DFT results

When Pb$_{2}$Fe$_{2}$OS$_{2}$F$_{2}$ (space group I4/mmm, #139) is calculated with PET-OMat-S (machine-learned potential), the volume is 17.3 A^3/atom.
When HfSnGe$_{2}$O$_{8}$ (space group I-4, #82) is calculated with BEEF-vdW, the volume is 10.8 A^3/atom.
We ran HSE06 hybrid DFT on Ti$_{2}$NbAl$_{3}$ (space group Cmmm, #65) and found that its lowest optical phonon frequency at Γ (imaginary shown as negative) is 219.6 1/cm.
We ran WC on YZrBi (space group I4/mmm, #139) (with the lattice vectors of ScZrBi) and found that its computed electronic band gap is 0.00 eV.